Simulation summary

Formula, Symmetry, Theory, Volume per atom [Å^3/atom]
rhombohedral Fe3O6Sc, #146, DFT-PBE, 10.6
monoclinic GeMo2N8Si3, #6, DFT-r2SCAN, 10.8
MnVBr4, P21/c, r2SCAN+U, 26.4
BiCdO2I, Amm2, r2SCAN+rVV10, 21.5